compound, symmetry, case, method, remark, result
Y2SSe2, C2/m, -, GGA-PBEsol, -, E_form -1.98 eV per atom
tetragonal Al4Ni3Ru(110) surface, "P4/mmm, tetragonal", 6.2 Å film, r2SCAN+rVV10, -, N(E) within ~0.2 eV of E_F 0.421 states/eV per atom
monoclinic BrCdClFK, "Pm, monoclinic", -, GGA-PBEsol, doubtful, orientationally averaged effective hole mass (harmonic average) 1.167 mₑ
F3HMgRb2, -, "(100)-oriented film, about 10 Å thick ({100} on the underlying tetragonal axes), with K for the outermost Rb", GGA-PBEsol, -, E_vac − E_CBM 0.81 eV
rhombohedral Ga4In3P7, "R3m, rhombohedral", "Si dopant on a P site (site 4 of 7), 4.76% Si", GGA-PBEsol, -, theoretical widest gap in the density of states around E_F 0.576 eV; theoretical HOMO-LUMO energy gap ΔE_HL 0.000 eV
rhombohedral BaF6Re, "R-3m, rhombohedral", -, GGA-PBEsol, -, lowest Γ-point phonon frequency excluding acoustic modes (imaginary reported as negative) -37.96 1/cm
monoclinic LaLu3O9Y2, "Cm, monoclinic", "neutral Lu vacancy defect (site 2 of 3), 30-atom cell, from the pure elements", GGA-PBEsol, -, E_form 12.72 eV
monoclinic Se6SnVZr, "Cm, monoclinic", "atomically thin sheet, 2 layers", r²SCAN, doubtful, E_vac − E_F 5.89 eV
triclinic CGe7Si4Sn4, "P1, triclinic", "Ga dopant on a Si site (site 4 of 4), 1 in 8", r²SCAN, -, a-axis length 3.965 Å; cell length b 7.022 Å; c lattice constant 13.90 Å; average distance from the dopant site to its nearest neighbor 2.060 Å; per-atom volume change ΔV/V_0 0.354 %
rhombohedral AlLa2Rh3, "R-3m, rhombohedral", "neutral Al-on-Rh antisite defect, 24-atom cell", GGA-PBEsol, -, N(E) within ~0.4 eV of E_F 0.535 states/eV per atom
trigonal dititanium carbide(11-20) surface, "P-3m1, trigonal", 9.1 Å film, SevenNet-0 (machine-learned potential), -, surface energy γ 2.50 J/m²
orthorhombic AgCuHgSe2SiTe2, "Aem2, orthorhombic", -, r2SCANh, -, threshold energy for strong absorption (10 per micrometer) 2.100 eV; R(589 nm) 34.21 %; index of refraction at 589 nm 3.754; optical constant k at λ = 589 nm 0.476; index of refraction at 193 nm 2.041; optical constant k at λ = 193 nm 1.810